Computed values

According to r2SCAN+rVV10, trigonal Li₂PuI₆ [P3̄1m, trigonal] has a separation of the two highest valence bands in the VBM spin channel of 0.05 eV.

At the r2SCAN level, monoclinic La₂Rh₂Cu [C2/c, monoclinic] shows a first-neighbor distance r(Rh–Cu) of 2.59 Å and a first-neighbor distance r(La–Rh) of 2.86 Å.